First-principles data

| Crystal | Case | Theory | Remark | E(lowest product found) − E(separated reactants) for the same dissociation (product bonding may differ from the equation) [eV] |
|---|---|---|---|---|
| adsorbate-free GaP(110) | etch step *PH + HF(g) → F (on 1 Ga) + *PH-H (HF splitting its H-F bond; once the site has reacted with 1 HF), 1.25 nm² cell | HSE06-D3(BJ)//r²SCAN+rVV10 | not checked against measurements; other bonds change too | -0.42 |